DFT results

Crystal	Space group	Theory	Result	experiment
ZnSi$_4$C$_3$N$_2$	I-4m2, No. 119	r²SCAN	theoretical E$_g$ (direct) 2.15 eV	-
La$_3$Sc$_5$O$_{12}$	Ia-3d, No. 230	HSE	theoretical E$_g$ (direct) 5.23 eV; theoretical SOC-corrected band gap 5.22 eV; D$_{calc}$ 4.88 g/cm^3; decomposition energy ΔE$_d$ (compound minus competing phases) 70 meV per atom	-
TlMnBr$_3$	Pnma, No. 62	HSEsol	theoretical E$_g$ (direct) 4.42 eV; D$_{calc}$ 5.87 g/cm^3; decomposition energy ΔE$_d$ (compound minus competing phases) 29 meV per atom	density = 5.77 g/cm³ (NH4CdCl3 type, X-ray density)
NiWB$_2$O$_7$	P1, No. 1	r2SCAN+U	theoretical E$_g$ (direct) 3.14 eV; theoretical SOC-corrected band gap 2.91 eV	-